DFT results

Q: What does r2SCAN molecular dynamics give for the recoil ejection of Cl from the surface of Cl-terminated Ge(100)-(2×1) (one Cl per dimer atom) (one run with a 4.607 eV kick on the outermost Cl atom, surface bond count 1 (Cl-Ge), 25° from the outward normal at a random open azimuth, 1.28 nm² surface cell at 0 K)?
A: The force pulling the Cl back (at 12.36 fs) is 2.44 eV/Å, the force pulling the Cl back (at 27.53 fs) is 2.04 eV/Å, the force pulling the Cl back (at 46.31 fs) is 1.40 eV/Å, the force pulling the Cl back (at 73.13 fs) is 0.47 eV/Å and the force pulling the Cl back (at 108.07 fs) is 0.14 eV/Å.